Calculated properties

amorphous InGaZnO4 (cooled at 3 K/ps), O atom (bonded to 2 In and 1 Ga at 1.80 to 2.31 Å), defect-free, quenched sample 1
functional: HSE06 on r2SCAN geometries
remark: such values missed their lab check; a learned potential made the glass
quadrupole coupling C_Q of ¹⁷O: 3.77 MHz